| Crystal | System | Functional | Remark | Result |
|---|---|---|---|---|
| amorphous gallium zinc oxide with an atomic Ga:Zn ratio of 5:1 | O atom (bonded to 2 Ga and 1 Zn; 2.60 Å from the defect) at an O vacancy holding one H (charge +1; as H on metal; the missing O was bonded to 3 Ga; nearest metals Ga at 2.0 Å, Ga at 2.4 Å, Ga at 2.5 Å, Ga at 3.1 Å and Zn at 3.5 Å) | LAK on r2SCAN geometries | such values missed their lab check; a learned potential made the glass | quadrupole coupling C_Q of ¹⁷O 2.22 MHz |
| the reaction Ru(cymene)(chd)* + O* → Ru(chd)* + cyclo[C(CH(CH3)2)CHCHC(CH3)(O)CHCH]* on Ru(10-15) | chd: 1,3-cyclohexadiene, cymene: p-cymene | optB88-vdW//rev-vdW-DF2 | this method puts whole depositions too far uphill | reaction energy (each species adsorbed separately) 0.81 eV |